First-principles data

At the rVV10+SOC level, a (111)-oriented slab of vanadium (approx. thickness 8 Å, Ta instead of the outermost V) shows a work function of 3.75 eV.
At the PBEsol level, GaAlBAs3(100) surface (Imm2) (slab thickness = 3.8 Å) shows a computed band gap of 1.03 eV.
At the r2SCAN level, Ir substituting for Rh (next to 8 Rh and 4 V) in VRh6Ga (P4/mmm) (1 in 24) shows a substitution energy of -0.17 eV.
At the PET-OMat-S (machine-learned potential) level, phosphorus incorporated on the carbon sublattice (next to 3 Hf and 3 Ti) in HfWTi2C4 (R-3m) (1 of 16 replaced) shows a substitution energy of 1.11 eV.
At the AM05 level, mercury incorporated on the aluminum sublattice in fluorite-type platinum dialuminide (Fm-3m) (1 of 16 replaced) (remark: doubtful: it includes the strain energy of another functional's geometry) shows a substitution energy of 1.09 eV.
At the rVV10 level, a neutral tungsten antisite on the selenium site (site 1 of 2) in NbW4S8Se2 (Cm) (30-atom host supercell, chemical potentials taken from the elemental phases) shows a formation energy of 4.80 eV.
At the PBEsol level, Fe substituting for Pt in PtAuCuIn (I-4m2) (1 in 8) shows a density of states within about 0.4 eV of the Fermi level of 0.355 states/eV per atom, a spin polarisation near the Fermi level of -14.02 % and a largest spin moment on one atom of 2.486 μB.
At the optPBE-vdW level, KZnSb(11-20) surface (P-6m2) (slab thickness = 4.5 Å) (remark: doubtful: it includes the strain energy of another functional's geometry) shows a surface energy of 0.46 J/m2.
According to optB86b-vdW, a 2D sheet of magnesium iodide (P3m1) (2L) has a mean electron effective mass of 0.40 m_e.
At the HSE06 level, indium incorporated on the aluminum sublattice (site 2 of 4) in NiCu5Al4 (P3m1) (x_In = 25%) (remark: doubtful) shows a net spin moment of the cell of 1.196 μB and a largest spin moment on one atom of 1.246 μB.
According to HSE12, zinc incorporated on the aluminum sublattice (site 6 of 10) in Ag3Al5 (P3m1) (x_Zn = 10%) has a density of states within about 0.4 eV of the Fermi level of 0.264 states/eV per atom.
According to PBEsol, neutral interstitial boron in ordered W0.5Mo0.5CuAl4 (P312) (supercell of 36 atoms) has a density of states within about 0.4 eV of the Fermi level of 0.485 states/eV per atom.
At the vdW-DF-C09 level, Na2CrF4(010) surface (P2_1/c) (slab thickness = 9.4 Å) shows an ionization energy of 2.81 eV.
At the r2SCAN level, Sc2Ni2Si (C2/c) shows a formation energy of -0.73 eV/atom.
According to PBEsol, ordered K0.5Na0.5LaSn2O6 (I4/mmm) has a mean electron effective mass of 0.21 m_e.
At the PBEsol level, ordered Zr0.5Ti0.5O2 (P-42_1m) shows a volume of 11.5 Å³/atom.
At the HSE06 level, a neutral vacancy on the aluminum sublattice (site 1 of 2) in GaAl6As7 (R3) (supercell of 56 atoms) shows a mean outward shift of the defect site's first shell of neighbours of -0.048 Å and a largest shift of a host atom of 0.063 Å.
According to r2SCAN, CaHOF(010) surface (Pmn2_1) (slab thickness = 11.1 Å) has a surface energy of 0.54 J/m2.
At the HSE06 level, Nb2Ni(100) surface (I4/mcm) (slab thickness = 9.2 Å) (remark: doubtful: it includes the strain energy of another functional's geometry) shows a surface energy of 2.62 J/m2.
At the PBEsol level, IrPdSi2(010) surface (P2_1/m) (slab thickness = 5.3 Å) shows a density of states within about 0.2 eV of the Fermi level of 0.373 states/eV per atom.
According to HSE06+D3, a 2D sheet of cadmium bromide (R-3m) (1 monolayer) (remark: doubtful) has a hole mass (harmonic mean over directions) of 0.980 m_e.
According to LDA, LaAu2GaSn(100) surface (P4/nmm) (slab thickness = 6.8 Å) has a work function of 4.20 eV.
According to r2SCAN, SrRuPb2O6(001) surface (P2_1/c) (slab thickness = 4.1 Å) has a computed band gap of 0.31 eV.
At the N12 level, TaAg2Cu (P4/mmm) shows a volume of 15.8 Å³/atom.